AlI<sub>2</sub>* + CuI* → AlI<sub>3</sub>* + Cu* reaction on η2-phase CuAl(001) (Al/Cu-terminated, b < c < a) by rev-vdW-DF2 (remark: a lower path, on which other bonds change too, may exist) → Cu-I distance in the transition state (breaking bond) 3.55 Å, Al-I distance in the transition state (forming bond) 3.45 Å, magnitude of the transition state's imaginary frequency (rigid slab) 42 cm-1, net Bader charge on the adsorbate in the transition state -1.16 e, zero-point correction to the forward barrier -0.01 eV